CsYCoS3 (Cmcm) / DFT-HSE06 / calculated least direct gap 2.58 eV
Rb5AlO4 (Pca21) / DFT-r2SCAN / volume 22 Å³/atom
lithium hexafluoromanganate(IV) (R3) / r2SCAN+U / bulk modulus 42 GPa
Cu5Te4 (P3m1), start: r²SCAN / G0W0 from r2SCAN / lifetime of electrons at 2 eV by G0W0 11.4 fs / inelastic mean free path of electrons at 2 eV by G0W0 6.1 nm / lifetime of holes at 2 eV by G0W0 4.3 fs / inelastic mean free path of holes at 2 eV by G0W0 0.8 nm / inelastic mean free path of electrons at 5 eV by G0W0 1.6 nm
SmRhS3 (Pnma) / DFT-r2SCAN / density 6.23 g/cm³ / energy above competing phases 17 meV/atom
Cu2CdSnSe3S (Cm) / DFT-r2SCAN (remark: without scattering by electrons) / lattice thermal conductivity along a at 300 K by the Boltzmann equation in r2SCAN 5.38 W/(m K) / lattice thermal conductivity along b at 300 K by the Boltzmann equation in r2SCAN 4.71 W/(m K) / lattice thermal conductivity along c at 300 K by the Boltzmann equation in r2SCAN 4.86 W/(m K) / mean lattice thermal conductivity with one isotope of each element at 300 K by the Boltzmann equation in r2SCAN 4.89 W/(m K) / lattice thermal conductivity in its best direction at 300 K by the Boltzmann equation in r2SCAN 5.39 W/(m K)
Pd8Te (I4/mmm) / DFT-r2SCAN / bulk modulus 170 GPa
chalcopyrite BeCN2 (I-42d) / DFT-HSE06 / calculated band gap 5.2 eV
ZnBeTeSe (R3m) / r2SCAN+rVV10 / bulk modulus 64 GPa
copper(I) borate (R-3c), temperature: 600, bands: hse06, carriers: holes, doping: 19 / r2SCAN's bands fitted to HSE06's (with spin-orbit coupling) / band gap of the bands used, in HSE06 with spin-orbit coupling 1.89 eV
Hf2B2N (R-3m) / DFT-r2SCAN / magnetic moment 0.0 μB/atom
α-aluminum oxide (R-3c), temperature: 300 / DFT-HSE06 / lattice thermal conductivity in its best direction at 300 K by the Boltzmann equation in HSE06 38.11 W/(m K) / mean lattice thermal conductivity with one isotope of each element at 300 K by the Boltzmann equation in HSE06 35.77 W/(m K) / share of the heat-carrying phonons' scattering that is by four-phonon collisions at 300 K by the Boltzmann equation in HSE06 3.0 % / free path beyond which half of the heat is carried at 300 K by the Boltzmann equation in HSE06 49.0 nm / lattice thermal conductivity along a at 300 K by the Boltzmann equation in HSE06 34.53 W/(m K) / lattice thermal conductivity along b at 300 K by the Boltzmann equation in HSE06 34.53 W/(m K) [experimental value: thermal conductivity 0.3 W/(cm K), or 30 W/(m K) (corundum, in the basal plane, 298 K)]
MgRhIn (P-62m) / DFT-r2SCAN / density 7.55 g/cm³ / energy above competing phases 89 meV/atom / cohesive energy 3.61 eV/atom / states at Fermi level 0.39 per eV per atom
Lu2CrThO8 (P-42m), temperature: 300 / DFT-r2SCAN / lattice thermal conductivity along c at 300 K by the Boltzmann equation in r2SCAN 2.56 W/(m K)
La4MgRu (F-43m) / DFT-r2SCAN / calculated band gap 0.0 eV
PdSnTe (P213) / r2SCAN+rVV10 / shear modulus 36 GPa / Young's modulus 95 GPa
Mg2CdAs2 (Ibca) / DFT-r2SCAN / bulk modulus 55 GPa
SrLaFeMoO6 (P21) / DFT-r2SCAN / density 6.32 g/cm³ / energy above competing phases 36 meV/atom / cohesive energy 6.01 eV/atom / states at Fermi level 0.19 per eV per atom
Sr17LaCoTi6Ge2O36 (I4mm) / DFT-r2SCAN / volume 13 Å³/atom
MgCdZnP2 (P3m1) / r2SCAN+rVV10 / calculated band gap 1.1 eV
TiAl5 (P6322) / DFT-r2SCAN / calculated band gap 0.0 eV
Mg3TiVN5 (P21), (10-2) surface / DFT-r2SCAN (remark: may be polar) / surface energy 1.8 J/m2
rock-salt silver chloride (Fm-3m) / HSE06 with spin-orbit coupling where it matters, at 300 K / density-of-states mass of the holes in HSE06 3.99 mₑ
Sc2HfIr4Al (R-3m) / DFT-PBEsol / formation energy -0.9 eV/atom
beta-lead tellurite / DFT-r2SCAN / formation energy -1.2 eV/atom
Lu2Y2C3 (I213), temperature: 600, bands: hse06, carriers: holes, doping: 19 / phonons at Γ and the response to a field (r2SCAN) / static permittivity, as AMSET was given it 61.3 / polar phonon's effective energy 40 meV
HoHg3 (P63/mmc) / DFT-r2SCAN / density 13.84 g/cm³ / energy above competing phases -44 meV/atom / states at Fermi level 0.45 per eV per atom
NaCoMnGeO6 (P312) / DFT-HSE06 / calculated least direct gap 4.07 eV
ordered BeSe0.5S0.5 (P-4m2) / r2SCAN+rVV10 / formation energy -1.1 eV/atom
Re3Ir (P63/mmc) / DFT-r2SCAN / density 21.49 g/cm³ / energy above competing phases -62 meV/atom / cohesive energy 7.68 eV/atom / states at Fermi level 0.77 per eV per atom
Mg2CdO3 (P-3m1), temperature: 300 / DFT-HSE06 / lattice thermal conductivity along c at 300 K by the Boltzmann equation in HSE06 7.20 W/(m K)
Sc2VB4N (R-3m) / DFT-r2SCAN / density 4.36 g/cm³ / energy above competing phases 60 meV/atom / cohesive energy 6.43 eV/atom / states at Fermi level 0.22 per eV per atom